Computed values

[HSE06] an O vacancy near the interface of amorphous SiO2 on β-Ga2O3(010), 2.4 Å into the β-Ga2O3 from interface 1, at a site bonded to 4 Ga (remark: one site in one model; a metastable level; this method missed its lab check): transition level above valence band of β-Ga2O3 (+2/+1) = 3.70 eV, transition level below conduction band of β-Ga2O3 (+2/+1) = 0.50 eV, transition level above valence band of amorphous SiO2 (+2/+1) = 4.19 eV, transition level below conduction band of amorphous SiO2 (+2/+1) = 3.28 eV, transition level above valence band of β-Ga2O3 (+1/0) = 2.93 eV, transition level below conduction band of β-Ga2O3 (+1/0) = 1.26 eV